Calculated properties

ScBr₂I (space group C2/m), -2.4% biaxial strain in the (001) plane | r²SCAN | m_e* 1.28 m₀
Mg2SnSi2O8 (space group C2/m) | mBJ | m_e* 0.51 m₀
CsSrCaO₆Cl (space group R3) | PBEsol | m_e* 0.77 m₀
C₂H₈FN₄O₄P (space group Cc), -0.5% uniaxial strain along [001] | HSE06+D3 | m_e* 3.20 m₀
Sr₄Si₃O₁₀ (space group I4/mmm) | mTASK | m_e* 0.49 m₀
InCu₇O₄ (space group C2/m) | PBEsol (remark: doubtful: the gap is so narrow that the bands may be inverted) | m_e* 0.14 m₀
IrC6N6H3 (space group P-31m) | r²SCAN | m_e* 1.16 m₀
PbCdF₄ (space group P4/mmm), at 20 GPa | PBEsol | m_e* 0.41 m₀